First-principles data

Within OFR2, Sn4Ti6Zr (space group R-3m) is found to have a density of states within about 0.4 eV of the Fermi energy of 1.026 states/eV per atom. Within PBEsol, RuCo3V4 (space group Im-3m) is found to have a density of states within about 0.4 eV of the Fermi energy of 1.148 states/eV per atom, a spin polarisation near the Fermi level of 34.00 %, a largest atomic spin magnetic moment of 1.246 μB and a mixing energy relative to VRu and VCo in the Pm-3m structure of -2.318 meV/atom. Within optB86b-vdW, Zn2AlTe4 (space group P-42m) is found to have a density of states within about 0.4 eV of the Fermi energy of 0.551 states/eV per atom. A neutral In vacancy in Au5InGe (space group P4/mmm) (28-atom cell) was studied in HSE06, where its density of states within about 0.4 eV of the Fermi energy equals 0.297 states/eV per atom. Within BEEF-vdW, TaMo2VS8 (space group Pmm2) is found to have a density of states within about 0.4 eV of the Fermi energy of 0.521 states/eV per atom. VZnHgGa (space group Pmmm) was studied in r2SCAN+SOC, where its density of states within about 0.4 eV of the Fermi energy equals 0.454 states/eV per atom and its mixing energy relative to VZn2Ga and VHg2Ga in the P4/mmm structure equals 11.48 meV/atom. Within r2SCAN+rVV10, the Si_Ga defect (6-fold site) in Ga3NiSr (space group I4mm) (Si doping level: 16.7%) is found to have a density of states within about 0.4 eV of the Fermi energy of 0.435 states/eV per atom. The N_C defect in AuHf4C2S (space group P-6m2) (1 out of 8) was studied in rev-vdW-DF2, where its density of states within about 0.4 eV of the Fermi energy equals 0.424 states/eV per atom.